{"formula": "Cd5HgSe4Te2", "sg": "P3m1, No. 156", "case": "+3% uniaxial strain along [11-20]", "xc": "MACE-MPA-0+D3(BJ) (machine-learned potential)", "total energy per atom referenced to zero strain [meV atom⁻¹]": 2.716, "axial stress under uniaxial loading (tensile positive) [GPa]": 0.923}
{"formula": "tellurium dioxide", "sg": "Fdd2, No. 43", "case": "+1.5% shear strain between [100] and [010]", "xc": "PET-OMat-S+D3(BJ) (machine-learned potential)", "remark": "doubtful: it relaxed to a cell whose proportions differ from the given one's by over 8%", "total energy per atom referenced to zero strain [meV atom⁻¹]": 1.146, "tangential stress [GPa]": 1.576}
{"formula": "chalcopyrite-type zinc germanium phosphide", "case": "-1.5% biaxial strain in the (001) plane, other dimensions held", "xc": "AM05", "total energy per atom referenced to zero strain [meV atom⁻¹]": 5.618, "mean in-plane normal stress in the tension-positive convention [GPa]": -2.994}
{"formula": "KMg4SbBi2", "sg": "P4/mmm", "case": "+1.6% uniaxial strain along [001]", "xc": "GGA-PBEsol", "total energy per atom referenced to zero strain [meV atom⁻¹]": 0.816, "axial stress under uniaxial loading (tensile positive) [GPa]": 0.522}
{"formula": "AgCNS", "sg": "C2/c", "case": "+1.5% shear strain between [010] and [100]", "xc": "r²SCAN", "remark": "doubtful: it relaxed to a cell whose proportions differ from the given one's by over 8%", "total energy per atom referenced to zero strain [meV atom⁻¹]": 0.191, "tangential stress [GPa]": 0.223}
{"formula": "zinc-blende ZnS", "sg": "F-43m, No. 216", "case": "+4.5% shear strain between [110] and [001]", "xc": "BLYP+D3(BJ)", "total energy per atom referenced to zero strain [meV atom⁻¹]": 5.898, "tangential stress [GPa]": 2.153}
{"formula": "AuLaSSrTe2", "sg": "Cmcm, No. 63", "case": "+1.6% biaxial strain in the (001) plane, other dimensions held", "xc": "r²SCAN", "total energy per atom referenced to zero strain [meV atom⁻¹]": 4.764, "mean in-plane normal stress in the tension-positive convention [GPa]": 1.552}
{"formula": "Cl5Fr2NbSe", "sg": "I4mm, No. 107", "case": "-3% uniaxial strain along [001]", "xc": "GGA-PBEsol", "total energy per atom referenced to zero strain [meV atom⁻¹]": 0.923, "axial stress under uniaxial loading (tensile positive) [GPa]": -0.341}
{"formula": "CrMo3Ru2", "sg": "R-3m", "case": "-1.2% biaxial strain in the (11-20) plane", "xc": "MACE-MPA-0 (machine-learned potential)", "total energy per atom referenced to zero strain [meV atom⁻¹]": 5.320, "mean in-plane normal stress in the tension-positive convention [GPa]": -5.009}
{"formula": "NbO6SnTa", "sg": "Cm, No. 8", "case": "-0.5% biaxial strain in the (001) plane", "xc": "SevenNet-l3i5 (machine-learned potential)", "total energy per atom referenced to zero strain [meV atom⁻¹]": 0.430, "mean in-plane normal stress in the tension-positive convention [GPa]": -0.921}
{"formula": "Hg3S5Se3Zn5", "sg": "P3m1, No. 156", "case": "-1.2% biaxial strain in the (0001) plane", "xc": "PET-OMAD-S (machine-learned potential)", "total energy per atom referenced to zero strain [meV atom⁻¹]": 2.199, "mean in-plane normal stress in the tension-positive convention [GPa]": -1.314}
{"formula": "Au3Cu", "sg": "Pm-3m", "case": "-2% biaxial strain in the (110) plane", "xc": "mBEEF", "total energy per atom referenced to zero strain [meV atom⁻¹]": 7.547, "mean in-plane normal stress in the tension-positive convention [GPa]": -2.656}